Calculations on GeClF3 (Cmc21) (at 3 GPa) with r2SCAN+D3(BJ) yield a calculated smallest valence-to-conduction band gap at the same k-point of 5.059 eV. With HSE06, we obtain for Ba2Cu2AsSbF2 (P4mm) (+1.2% biaxial strain in the (001) plane) an average DOS within approximately ±0.2 eV of the Fermi level of 0.244 states/eV per atom. Calculations on Hf2Nb2WC5 (R3m) (R3m order with 30% unlike pairs) with PBEsol yield an average DOS within approximately ±0.4 eV of the Fermi level of 0.292 states/eV per atom and a relative energy taking the R3m atomic ordering with 20% unlike-species pairs as zero of -10.99 meV atom⁻¹. With r2SCAN+rVV10, we obtain for PbAg2C2O6 (P-3) a ΔHf of -1.10 eV per atom. With PBEsol, we obtain for WRu2Ni3Al4 (P4mm) (+1% uniaxial strain along [110]) an average DOS within approximately ±0.2 eV of the Fermi level of 0.616 states/eV per atom and an axial stress under uniaxial loading (tensile positive) of 2.556 GPa. With r2SCAN, we obtain for FeCoCd (P63/mmc) a ρ of 8.739 g cm⁻³, a mean nearest-neighbour (NN) spacing of 2.552 angstrom, a length of lattice vector a of 4.362 angstrom, a lattice parameter c of 5.239 angstrom and a mean bond length between the Cd site and its 11 nearest neighbours of 2.712 angstrom. Calculations on NpAlGa (P6/mmm) (P6/mmm order with 40% unlike pairs) with PBEsol yield a length of lattice vector a of 4.753 angstrom, a lattice parameter c of 11.02 angstrom, a ρ of 10.28 g cm⁻³ and a mean nearest-neighbour (NN) spacing of 2.736 angstrom. With PET-MAD-S 1.6+D3(BJ) (machine-learned potential), we obtain for CsKLiSb (P21/m) a compression modulus of 14 GPa. Calculations on Mo7RhNi2 (P3m1) (on the lattice of Ru7RhNi2) with optB88-vdW yield an average DOS within approximately ±0.2 eV of the Fermi level of 0.942 states/eV per atom. Calculations on Mn2AlGaGe2 (Imma) (no spin) with r2SCAN yield an average DOS within approximately ±0.4 eV of the Fermi level of 0.799 states/eV per atom. With HSE06+D3, we obtain for C2N2S3 (Pnma) (at 2 GPa) a calculated electronic band gap of 3.61 eV. With LDA, we obtain for MnCo2PtNi4 (P4/mmm) a ΔHf of 0.01 eV per atom.